Calculated properties

According to PBEsol, tantalum pentoxide [Pmmn, No. 59] (+0.5% strain applied along the [100] axis) has a longest distance from Ta to its first shell of neighbours of 2.190 Å and a mean transverse strain of -0.143 %.